Crystal, System, Functional, Adsorption energy of atomic nitrogen at the GGA-RPBE level [eV]
B2 ZrRu, (110)-oriented surface, RPBE, -0.94